Compound; Space group; Functional; Colour CIELAB (L*); Colour CIELAB (a*); Colour CIELAB (b*); Colour CIELAB (C*)
Ba₂CuZn₂; C2/m; r2SCAN meta-GGA; 84; 0.00; 10; 10
Ti2WCu; Fm-3m; r2SCAN meta-GGA; 81; 6; 4; 7
Sc₅ZrAu₄; P4/mmm; r2SCAN meta-GGA; 73; 2; 11; 11
Ni₇ZnSb₂As₂; I4/mmm; r2SCAN meta-GGA; 82; 0.00; 4; 4
LaPtZn2Ga; Imm2; r2SCAN meta-GGA; 80; 0.00; 7; 7
ScB₂C; Pbam; r2SCAN meta-GGA; 66; 2; 7; 7
CaAgGa; C2/m; r2SCAN meta-GGA; 83; 2; 5; 5
Zn₅GaAl₆; P2/m; r2SCAN meta-GGA; 92; -3; -4; 5
Ag₂Se; Cmcm; r2SCAN meta-GGA; 67; 2; -4; 5
Nb₂FeB₂; Cmmm; r2SCAN meta-GGA; 77; 0.00; 1; 1
BiCu3O4; Pm-3n; r²SCAN+U; 55; -3; -8; 8
BaCaCuAl; R3m; r²SCAN+rVV10; 86; -3; 9; 9
Zr₂TaZn; P4/mmm; r2SCAN meta-GGA; 75; 0.00; -4; 4
CaPd₂B; P6₂22; r2SCAN meta-GGA; 79; 5; 12; 13
Au₈GaAl₂; C2/m; r2SCAN meta-GGA; 85; 0.00; 1; 1
Ca₃AgAu₂; Cmmm; r2SCAN meta-GGA; 79; -2; 9; 9
LaScAgZn; F-43m; r2SCAN meta-GGA; 69; 13; -4; 13
Hf₄TiC₅; I4/m; r2SCAN meta-GGA; 72; 1; 3; 3
MgMn₂RuC; P4/mmm; r2SCAN meta-GGA; 74; 1; 0.00; 1
Sc₂PtAl; Pmm2; r2SCAN meta-GGA; 75; -1; 4; 4
Sr₃Ca₂Mg; Cmmm; r2SCAN meta-GGA; 83; 4; 9; 10
Ta₄GaC₂; Cmcm; r2SCAN meta-GGA; 78; 2; 5; 6
ZrPt₅Au₂; Fmmm; r2SCAN meta-GGA; 85; -4; 2; 4
Y₂Mo₂Si₂C; C2/m; r2SCAN meta-GGA; 76; -2; 2; 3
Zr₆MoTe₂; P-62m; r2SCAN meta-GGA; 78; 2; 2; 3
Ti3Sn; I4/mmm; r2SCAN meta-GGA; 78; 0.00; 3; 3
Ge₅Se₄S; C2/m; r2SCAN meta-GGA; 88; -6; 0.00; 6
Y₃Ir₅B₂; P4/mbm; r2SCAN meta-GGA; 79; 1; 9; 9
CaYIr₂Al; Imm2; r2SCAN meta-GGA; 73; 4; 4; 6
BaPd₃Sn; Imma; r2SCAN meta-GGA; 77; -1; -4; 4
Sr2PtAs3; Fmmm; r²SCAN+rVV10; 71; -2; -4; 4
Pt₅Sn; R32; r2SCAN meta-GGA; 82; 1; 6; 6